DFT results

C14H9LaN2O10 (P-1) was studied in r2SCAN+rVV10, where its mean Bader basin volume (N) equals 13.2 Å³, its mean Bader basin volume (H) equals 3.3 Å³, its mean Bader basin volume (La) equals 18.0 Å³, its mean Bader basin volume (C) equals 7.8 Å³ and its mean Bader basin volume (O) equals 16.3 Å³.

CaMg3Pd4 (P4/mmm) was studied in r2SCAN, where its mean Bader basin volume (Ca) equals 12.0 Å³, its mean Bader basin volume (Mg) equals 5.9 Å³ and its mean Bader basin volume (Pd) equals 26.8 Å³.

Within r2SCAN+SOC, KCuThS3 (Cmcm) is found to have a valence spin splitting of 0.00 meV, a valence spin splitting coefficient α of 0.00 eV Å, a conduction spin splitting of 0.00 meV and a conduction spin splitting coefficient α of 0.00 eV Å.

SrSeO4 (I41/a, #88) was studied in r2SCAN, where its electron density of states mass equals 0.53 m_e, its effective density of conduction states at 300 K equals 9.7e+18 per cm³, its distance to the next conduction band equals 1.48 eV, its hole mass equals 8.8 m_e, its hole density of states mass equals 17 m_e and its effective density of valence states at 300 K equals 1.8e+21 per cm³.

Within r2SCAN, Sc2CoAl4Ge2 (I4/mmm) is found to have an interband ε2 (3 eV) of 17 and an interband ε2 (5 eV) of 15.

AcFeCoB2 (I-4m2, #119) was studied in r2SCAN, where its volume equals 14 Å³/atom.

Co2TiSe3 (P21/m, #11) was studied in r2SCAN+rVV10, where its density equals 5.71 g/cm³.

ZrTi3Sb2P2 (P3m1, #156) was studied in r2SCAN, where its mean interband ε2 from 800 to 2500 nm equals 35.

Ca3CuGa3Sn2 (P-62m, #189) was studied in r2SCAN, where its colour CIELAB (L*) equals 84, its colour CIELAB (a*) equals 1, its colour CIELAB (b*) equals 5 and its colour CIELAB (C*) equals 5.

Within r2SCAN+rVV10, CsReH2Cl8 (P-1) is found to have a net magnetic moment of 0.0 μB/atom.

TlPF6 (R-3m, #166) was studied in r2SCAN, where its formation energy equals -2.7 eV/atom.

C10H8Cl2HgN2S2 (C2/c, #15) was studied in r2SCAN+rVV10, where its electrons per atom (filled shells, C 2p) equals 2.8, its band centre from the valence band top (filled shells, C 2p) equals -4.77 eV, its electrons per atom (filled shells, S 3p) equals 3.8, its band centre from the valence band top (filled shells, S 3p) equals -2.73 eV, its electrons per atom (filled shells, Cl 3p) equals 5.6 and its band centre from the valence band top (filled shells, Cl 3p) equals -1.31 eV.

Within r2SCAN shifted to the HSE06 gap, Ag5BiSe4 (Immm, #71) is found to have a theoretical onset above band gap of 0.19 eV, an onset of direct absorption at 10 per μm of 1.62 eV, a direct absorption at 589 nm of 16 per μm and an efficiency of an ideal solar cell 0.5 μm thick by direct absorption of 17.2 %.

Within r2SCAN, MgAu6Sn (P4/mmm, #123) is found to have a field gradient Vzz (Mg) of -0.10 ×10²¹ V/m², a field gradient's asymmetry (Mg) of 0.00, a quadrupole coupling size (Mg) of 0.505 MHz, a highest NQR line (Mg) of 0.151 MHz, a field gradient Vzz (Sn) of 4.03 ×10²¹ V/m² and a field gradient's asymmetry (Sn) of 0.00.

Within r2SCAN, Ba3LaO4 (C2/m, #12) is found to have an interband ε2 (0.5 eV) of 1.6, an interband ε2 (0.75 eV) of 0.59, an interband ε2 (1 eV) of 0.29, an interband ε2 (1.25 eV) of 0.24, an interband ε2 (1.5 eV) of 0.21 and an interband ε2 (2 eV) of 0.14.

Within r2SCAN+rVV10, KLiCdSe2 (P3m1, #156) is found to have a field gradient Vzz (K) of -1.05 ×10²¹ V/m², a field gradient's asymmetry (K) of 0.00, a quadrupole coupling size (K) of 1.53 MHz, a highest NQR line (K) of 0.766 MHz, a field gradient Vzz (Li) of 0.152 ×10²¹ V/m² and a field gradient's asymmetry (Li) of 0.00.

Within r2SCAN, La2AgZn16 (R3m) is found to have an interband ε2 (3 eV) of 12 and an interband ε2 (5 eV) of 6.1.

CoGe (P63/mmc, #194) was studied in r2SCAN, where its formation energy equals 0.0 eV/atom.

Hf5Fe4Pt (P4/mmm, #123) was studied in r2SCAN, where its mean Bader charge (Hf) equals 1.35 e, its mean Bader charge (Fe) equals -1.26 e and its mean Bader charge (Pt) equals -1.70 e.

Within r2SCAN, Sc6Ge2BiSe3 (C2/m, #12) is found to have an elastic constant (C46) of -8.0 GPa.

Within HSE06, BaSr4Fe5O15 (P4/mmm, #123) is found to have a theoretical gap of one spin of 1.79 eV.

Within r2SCAN+SOC, Mn(SO4)2 (C2/m, #12) is found to have a magnetic anisotropy constant of 0.14 MJ/m³ and a magnetic anisotropy energy of 0.12 meV per magnetic atom.

Within r2SCAN, WCr2 (Fd-3m) is found to have a bulk modulus of 296 GPa.

Within r2SCAN+SOC, V2PtGe (P4/mmm, #123) is found to have a magnetic anisotropy constant of -2.13 MJ/m³ and a magnetic anisotropy energy of -0.38 meV per magnetic atom.